Within DFT-r2SCAN, Cu3 F8 Ga1 (C2, monoclinic) is found to have a V/N of 13 Å³ per atom.